DFT results

hexagonal In3RhLa8 (space group No. 186) by r2SCAN => computed energy band gap 0.00 eV